Simulation summary

Compound	System	Theory	Remark	Result
bare RuAl (110) substrate	O atom (in CO; bonded to C; one of 2 alike) of reacted dicobalt hexacarbonyl tert-butylacetylene (split into C10H9Co2O4 (on Al and Ru), 2 × CO (on Ru) and H (on Ru)), surface coverage 1.00 nm⁻²	RPBE ΔSCF on r2SCAN+rVV10 geometries	not checked against measurements; other products may be lower	core-level O 1s binding-energy shift (relative to O bonded to C in gaseous CCTBA, after adding the adsorbate-free surface's work function) -3.11 eV
HBr on freestanding 1L-WS₂	adsorbed as the whole molecule, 0.72 per square nanometre	r2SCAN+rVV10	not checked against measurements	Ead (negative values indicate attraction to the surface) -0.17 eV